compound, space group, system, theory, calculated minimum direct band gap [eV]
GeSi7, #215, uniaxial [111] strain of +2%, GLLB-SC, 0.665